Formula; System; Method; Remark; Shortest F–Hf_surf bond distance [Å]; Distance from F to the farthest surface Hf atom bonded to it [Å]; Height h above the top non-H atom of the adsorbate-free slab [Å]
clean monoclinic HfO2(001) slab; "F atom (bonded to 2 Hf of the surface; one of 3 alike) of reacted NF3 (split into N (on O) and 3 × F (on Hf)), θ = 0.95 nm⁻²"; r²SCAN+rVV10; "the surface is metastable, as it has a lower form; other products may be lower"; 2.09; 2.11; 0.3